| Formula | Space group | Method | Remark | Formation energy referenced to the P63/mmc phases of ZrAgIn and ZrZnIn [meV/atom] |
|---|---|---|---|---|
| Zr4Zn3AgIn4 | Imm2 | PET-MAD-S 1.6 (machine-learned potential) | doubtful: the cell and its end members may not have kept one structure | 5.783 |